DFT results

When the point defect Se(O) in baddeleyite-type HfO2 (charge state -1, total spin 1/2, O site with CN = 3 (avg. O–Hf 2.08 Å), point group ≈ C1) is calculated with PBEsol on HSE06 geometries, the integrated spin density summed over all Hf sites is 0.65 electrons, the integrated spin density summed over all O sites is 0.34 electrons and the integrated spin density summed over all Se sites is 0.01 electrons.
When the point defect Y(Hf) in HfZrO4 (Pc, #7) (polar o-phase, layer-ordered Hf/Zr (alternating (001) planes), q = +1, S = 1 state, quasi-C1 symmetry) is calculated with PBEsol on HSE06 geometries (remark: a lower, rearranged state exists; the defect's images may have set the spin's place), the integrated spin density summed over all Hf sites is -0.03 electrons, the integrated spin density summed over all O sites is 2.06 electrons, the integrated spin density summed over all Y sites is 0.00 electrons and the integrated spin density summed over all Zr sites is -0.04 electrons.
We ran r2SCAN on HSE06 geometries on the (La(Zr) + Hf(Zr)) complex in monoclinic ZrO2 (0 charge state, S = 1/2, symmetry close to C1) (remark: a lower, rearranged state exists) and found that its integrated spin density summed over all Hf sites is -0.01 electrons, its integrated spin density summed over all La sites is 0.02 electrons, its integrated spin density summed over all O sites is 1.01 electrons and its integrated spin density summed over all Zr sites is -0.02 electrons.